Calculated properties

[r2SCAN+rVV10] bare Si(100), with buckled dimers (p(2×2)), surface Si atom (bonded to 3 Si, and to Si of the adsorbate; 0.3 Å below the adsorbate-free surface's top heavy atom) beside reacted SiBr4 (split into Br3Si (on Si) and Br (on Si)), coverage 0.85 per nm² (remark: other products may be lower): minimum Si–Si bond length = 2.35 Å, largest bond length d(Si–Si) = 2.42 Å, d(Si_surf–Si_ads) = 2.32 Å
[PBEsol + transition-state theory with r2SCAN vibrations] Ti5Si3 (P63/mcm), 0.2 at.% excess Ti (remark: the same calculation in r2SCAN missed its lab check on diffusion in compounds; a lower path may exist): local Arrhenius slope −k_B ∂ln D/∂(1/T) at 300 °C for net-transport, non-tracer D of whole formula units within the basal plane = 4.42 eV, log10 of the mass-transport (not tracer) diffusion coefficient of whole formula units in cm²/s at 100 °C in the basal plane = -61.4, log10 of the mass-transport (not tracer) diffusion coefficient of whole formula units in cm²/s at 300 °C in the basal plane = -40.0, log10 of the mass-transport (not tracer) diffusion coefficient of whole formula units in cm²/s at 400 °C in the basal plane = -34.3
[r2SCAN + spin-orbit coupling + Boltzmann transport with a constant relaxation time] TaSiAs (P4/nmm), r2SCAN structure (remark: the same calculation in r2SCAN missed its lab check on Hall coefficients for a constant mean free path; the mean Hall coefficient's sign depends on the scattering that is assumed): initial slope dρ_H/dB of the ordinary Hall resistivity for B ∥ a at 295 K (negative if electron-like) = -9.49 ×10⁻¹⁰ m³/C, ordinary weak-field Hall coefficient at 295 K with the field along the c axis (negative for electron-like carriers) = -20.4 ×10⁻¹⁰ m³/C, ordinary ⟨R_H⟩ (295 K, B → 0, orientation average) = -13.1 ×10⁻¹⁰ m³/C
[HSE06] 3C-SiC (F-43m, no. 216), Zr_C center (remark: less sure for a partly filled d or f shell): (3+/2+) CTL above the VBM = 0.45 eV, (3+/2+) CTL below the CBM = 1.78 eV
[r2SCAN+rVV10] a (110) superlattice of perovskite SrTiO3 and BaTiO3, 3 and 1 cation planes in turn, stress-free, space group Pm, pseudocubic axes a ≤ b (remark: this method missed its lab check; functionals disagree on how polar it is; the cell is polar, so this may be a frozen ferroelectric's response; omits the quantum motion that keeps real SrTiO3 non-polar): soft-mode frequency along the a axis = 98 1/cm, wavenumber of the soft transverse optical phonon polarised along b = 98 1/cm, soft-mode wavenumber along c = 73 1/cm, relative contribution of the soft mode to the lattice dielectric constant along a = 0.12, soft-mode fraction of the ionic dielectric constant along b = 0.12, relative contribution of the soft mode to the lattice dielectric constant along c = 0.86
[RPBE//r2SCAN+rVV10] AlF3/α-AlF3(01-12) with one AlF3 unit added, ligand transfer F* + SiCl4 → Cl* + SiFCl3, which hands Cl to the added Al atom (originally bonded to 5 F; already with 2 Cl in place of as many F), surface unit cell of 1.92 nm² (remark: r2SCAN+rVV10 missed its lab check on barriers; a higher saddle may lie on the way; other bonds change too; the barrier may be largely the molecule's release from another site): reverse activation barrier relative to the adsorbed products = 0.94 eV
[B2GP-PLYP-D3(BJ)//ωB97X-D3(BJ)] gaseous IrCp(C2H4)2, name: (cyclopentadienyl)bis(ethylene)iridium (remark: not checked against measurements): vertical ionization energy = 7.54 eV, adiabatic ionization energy (AIE) = 7.08 eV
[B2GP-PLYP-D3(BJ)//ωB97X-D3(BJ)] gas-phase dissociative electron attachment e⁻ + Nb(NMe2)5 → Nb(NMe2)4⁻ + NMe2 (remark: not checked against measurements; a ground state's spin is unsure): 0 K thermochemical threshold energy = 2.71 eV